HSE06 predicts that Si on Hf's site next to W on Hf's site in monoclinic HfO2 (P21/c) (net spin 1 μB at charge +1 and 2 μB at charge 0, in a metastable form at charge +1) (remark: such values missed their lab check) has a luminescence band width at 0 K for capture of an electron by the defect with charge +1 of 0.53 eV.